At the r²SCAN+rVV10 with PBEsol's Born charges and ε∞ level, the 8-formula-unit perovskite SrTiO3 cell containing 1 Sc in place of Ti and 1 H on interstitial sites (lowest arrangement found, stress-free, space group P1, pseudocubic axes a ≤ b ≤ c, single domain at 0 K and fixed strain) (remark: this method missed its lab check; the cell is polar, so this may be a frozen ferroelectric's response; omits the quantum motion that keeps real SrTiO3 non-polar) shows a secant permittivity along b between ±1 MV/cm of 133, a polarization change ΔP along b under a field of 1 MV/cm applied in the stiffer sense of 10.80 μC/cm2, a stored energy density U under an electric field of 1 MV/cm in the less polarizable sense along b of 3.69 J/cm³, a P(1 MV/cm) − P(0) along the softer sense of b of 12.57 μC/cm2 and an energy-storage density W at E = 1 MV/cm (E ∥ b, softer polarity) of 4.09 J/cm³. According to DFT-LDA, TiO2 in the rutile structure with Ba on 1 of the Ti sites and H on 2 of the interstitial sites in 16 formula units (lowest arrangement found, stress-free, space group P1, the ideal rutile cell's axes a ≤ b, single domain at 0 K and fixed strain) (remark: the same calculation in r2SCAN+rVV10 missed its lab check; the rutile cell is partly reconstructed; the rutile cell can't hold a distortion that may lower it; the cell is polar, so this may be a frozen ferroelectric's response; undoped rutile TiO2 comes out much too soft) has an effective k value along c over ±1 MV/cm of 120, a dielectric polarization induced by a c-axis bias of 1 MV/cm of the stiffer polarity of 10.39 μC/cm2, a dielectric energy density at 1 MV/cm along the stiffer of the ±c directions of 5.15 J/cm³, a polarization change ΔP from 0 to 1 MV/cm along the softer of the ±c directions of 10.64 μC/cm2 and a stored energy density W at E = 1 MV/cm (E ∥ c, softer sense) of 5.31 J/cm³.